formula	space group	system	theory	result	observed
La2(CN2)NCl	Cmmm	-	r²SCAN	optical dielectric constant 4.73; lowest optical phonon frequency at Γ 66 1/cm; highest phonon frequency at Γ with the non-analytical term correction 2164 1/cm; average frequency of the IR-active modes 121 1/cm	-
YbMgCu4	F-43m	-	r²SCAN	total magnetic moment per atom 0.0 μ_B/atom	-
stannite Cu2CdSnS4	I-42m	-	HSE06	theoretical minimum vertical gap between the valence and conduction bands 1.07 eV; theoretical band-gap energy (incl. SOC) 1.06 eV	band gap 1.29 eV (stannite, direct), band gap 1.24 eV (stannite, 300 K, direct, average or recommended value)
Cu2BeSiSe4	I-42m	temperature: 300	Boltzmann equation in r2SCAN	average κ_L (r2SCAN, 300 K) 7.9 W/(m K); minimum principal component of κ_ph(300 K) from the BTE at the r²SCAN level 6.53 W/(m K); ratio of maximum to minimum directional lattice thermal conductivity at 300 K from the Boltzmann transport equation with the r2SCAN functional 1.33; ⟨Γ/ω⟩ (phonon BTE, r2SCAN, 300 K) 1.5 %; relative coherence contribution to the lattice thermal conductivity at 300 K (BTE, r2SCAN) 2 %	-
Si3OCl4	P2_1/m	-	the Bethe-Salpeter equation (on r2SCAN's bands)	lowest singlet exciton binding energy from the Bethe–Salpeter equation 0.777 eV; splitting between the lowest singlet and the lowest bright exciton 0.000 meV; total oscillator strength per unit volume of the lowest-energy bright exciton 1.06 per nm³; oscillator strength f of the lowest-energy bright exciton, maximized over light polarization 3.2 per nm³; exciton singlet–triplet splitting 149.2 meV	-
Cd2SnSe4	I-4	-	HSE06	theoretical minimum vertical gap between the valence and conduction bands 1.71 eV; theoretical density 5.33 g/cc	-
zinc-blende magnesium selenide	F-43m	-	r²SCAN	electron Fröhlich coupling constant α 0.72; large electron polaron binding energy 30.6 meV; Fröhlich α_h 1.87; large hole polaron binding energy 81.4 meV; mean longitudinal optical phonon energy ħω_LO 42 meV; ε_∞ (polaron model input) 4.24	-
Li3Br3(ClO2)2	C2	-	HSE06	theoretical E_gap 3.1 eV	-
beryllium molybdate	I-4	-	r²SCAN	static relative permittivity 4	-
Na2BaTi2N4	I4_1/acd	-	HSE06	theoretical minimum vertical gap between the valence and conduction bands 2.83 eV	-
NaScS2	P6_3/mmc	temperature: 300, bands: hse06, carriers: holes, doping: 19	derived from HSE06 and from r2SCAN's bands fitted to HSE06's (with spin-orbit coupling)	theoretical band-gap energy (incl. SOC) 2.67 eV	-
BaCdBi2	I4/mmm	-	r2SCAN+rVV10	enthalpy of formation -0.7 eV atom⁻¹	-
AlB2-type magnesium diboride	P6/mmm	-	phonons alone in PBEsol, at 300 K	electron mean free path at 300 K 19.5 nm	-
potassium gallium disulfide	R-3m	-	HSE06	theoretical E_gap 2.5 eV	-
KZn(BH4)3	R3	-	r2SCAN+rVV10	theoretical density 1.34 g/cc; E_hull (compound itself excluded from the hull) 21 meV/atom; cohesive energy E_c 3.11 eV atom⁻¹	-
Li2BeGe	R3m	-	GGA-PBEsol	theoretical E_gap 0.0 eV	-